According to DFT-r2SCAN, tetragonal MgPb5 (P4/mcc) has a formation enthalpy of 0.03 eV atom⁻¹.
At the DFT-r2SCAN level, monoclinic AgCuF4 (P2_1/c) shows a formation enthalpy of -1.57 eV atom⁻¹.
According to r2SCAN+rVV10, rhombohedral Y2GeCl2 (R-3m) has a formation enthalpy of -1.96 eV atom⁻¹.
At the DFT-PBE level, orthorhombic rubidium copper trichloride (Pbcn) shows a formation enthalpy of -1.14 eV atom⁻¹.
At the DFT-r2SCAN level, orthorhombic Sc3Hg4Si (Immm) shows a formation enthalpy of -0.33 eV atom⁻¹.
In the lab, Ga2Se3 (phase not stated) shows a formation enthalpy of -405.85 kJ/mol (298 K). At the r2SCAN+D3 level, β-gallium sesquiselenide shows a formation enthalpy of -0.70 eV atom⁻¹.
According to DFT-HSE06, rhombohedral MgAl2O(BO3)2 (R-3c) has a formation enthalpy of -2.87 eV atom⁻¹.
According to DFT-PBE, rhombohedral MgTi10H8 (R-3m) has a formation enthalpy of -0.25 eV atom⁻¹.
When ThS (Fm-3m) is measured, the formation enthalpy is -94.5 kcal/mol (single crystal, 298 K). At the DFT-r2SCAN level, ThS (Fm-3m) shows a formation enthalpy of -2.04 eV atom⁻¹.
According to DFT-HSE06, orthorhombic Ba2TcO4 (Pbam) has a formation enthalpy of -2.19 eV atom⁻¹.
According to DFT-r2SCAN, SrPbUO6 (P21) (no spin) has a formation enthalpy of -2.53 eV atom⁻¹.
At the DFT-PBE level, orthorhombic YMg3NiSi (Cmcm) shows a formation enthalpy of -0.25 eV atom⁻¹.
At the r2SCAN+rVV10 level, rhombohedral AuScSe2 (R-3m) shows a formation enthalpy of -1.15 eV atom⁻¹.
At the DFT-HSE06 level, monoclinic lithium metaantimonate (C2/m) shows a formation enthalpy of -1.66 eV atom⁻¹.
According to r2SCAN+rVV10, rhombohedral SrHfP2 (R-3m) has a formation enthalpy of -1.41 eV atom⁻¹.
According to DFT-r2SCAN, tetragonal SrMnRuGe2 (P4/nmm) has a formation enthalpy of -0.53 eV atom⁻¹.